DFT results

gallium(III) nitride, B_Ga-Ca_Ga, charge state -1 by r2SCAN meta-GGA (remark: such values missed their lab check, which had only other elements) → Ga 2p ΔBE (initial state, defective minus perfect crystal, 2-atom average at 2.6 Å from the defect center) -0.18 eV, Ga 2p ΔBE (initial state, defective minus perfect crystal, 2-atom average at 3.0 Å from the defect center) -0.81 eV, Ga 2p ΔBE (initial state, defective minus perfect crystal, 2-atom average at 3.9 Å from the defect center) -0.08 eV, ΔEB(Ga 2p) w.r.t. perfect bulk (initial-state approx., 1 atom, 4.3 Å from defect center) -0.14 eV, ΔEB(Ga 2p) w.r.t. perfect bulk (initial-state approx., 1 atom, 4.6 Å from defect center) -0.55 eV
Si(110) with a monolayer of H (one on each outermost Si atom), etch step (*Si)(*SiH)2SiH + H2O2(g) → (*Si)(*SiH)2Si(OH) + H2O(g) (H2O2 replacing H), 1.25 nm² supercell by HSE06-D3(BJ)//r²SCAN+rVV10 (remark: not checked against measurements) → adsorption energy E_ads before reaction (negative = exothermic) -0.17 eV, reaction energy from separated reactants to separated products -4.22 eV